rutile TiO2 in P42/mnm, #136, osmium-for-titanium substitution, charge 0, spin 1, about D2h symmetry, nucleus: Os with 6 O at 1.95 to 2.01 Å, part of the defect and with the most spin | DD-PBE0 on HSE06 geometries (remark: transition-metal guests' couplings missed their lab check; much of the isotropic part may be the PAW potential's error; the PAW potential made test molecules' isotropic parts too large; the orbital term is left out, and may be large; the isotropic part lacks core polarization) | isotropic part of the ¹⁸⁹Os hyperfine tensor -328 MHz